Computed values

p(2×2) asymmetric-dimer reconstruction of clean Ge(100), surface Ge atom (bonded to 3 Ge, and to C of the adsorbate; 0.6 Å below the adsorbate-free surface's top heavy atom; one of 2 alike) beside intact adsorbed Ru(EtCp)2, coverage 0.78 × 10¹⁴ cm⁻² by r²SCAN+rVV10 (remark: partly dissociated, with a bond stretched by over 18%) -> d_min(Ge–Ge) 2.43 Å, max. Ge-Ge bond distance 2.59 Å, substrate–adsorbate bond distance d(Ge–C) 2.34 Å